Simulation summary

* YCuO3 (Pnma), Ba substituting for Y, 1 in 8: r2SCAN+D3(BJ)-ATM net μ_spin per cell 1 μB, maximum local spin moment 0.130 μB
* Ba4Zr3O10 (I4/mmm), Cs substituting for Ba (9-fold site), 1 in 8: r2SCAN+rVV10 net μ_spin per cell 0.996 μB, maximum local spin moment 0.349 μB
* InS6Sc3 (R3), substitutional As impurity at the S site (AsS) (site 2 of 2), 4.17% As doping: TASK net μ_spin per cell 1 μB, maximum local spin moment 0.391 μB
* R-phase BiFeO3, substitutional Lu impurity at the Bi site (LuBi), sublattice concentration 1/8: r²SCAN net μ_spin per cell 0.000 μB, maximum local spin moment 3.900 μB
* GaMnPd14 (P4/mmm), neutral Pd-site vacancy (VPd) (site 5 of 5), supercell size: 32 atoms: HSE06 (remark: doubtful) net μ_spin per cell 15.78 μB
* ZnSnSb2 (I-42d), Ta substituting for Zn, 1 in 8: HSEsol (remark: doubtful) net μ_spin per cell 1 μB
* CdSeTe5Zn5 (P3m1), neutral interstitial Cu (Cu_i), supercell size: 36 atoms: r2SCAN+D3(BJ)-ATM (remark: doubtful: the moment doesn't fit the electron count, so bands are partly filled on this k-mesh) net μ_spin per cell 0.713 μB, maximum local spin moment 0.077 μB
* černýite (Cu2CdSnS4), Er-for-Sn substitution, substitution level 1/4: PBEsol (remark: doubtful) net μ_spin per cell 2.942 μB, maximum local spin moment 2.680 μB